Q: What does VASP (PBEsol) give for WS$_2$:Ta ([Ta] = 10^20.6 cm⁻³, growth temperature 1100 °C, anion share 0.3)?
A: The log₁₀(p/cm⁻³) is 20.60, the log10 concentration at the solubility limit (at./cm³) is 20.97 and the supersaturation of the dopant is -0.303 eV.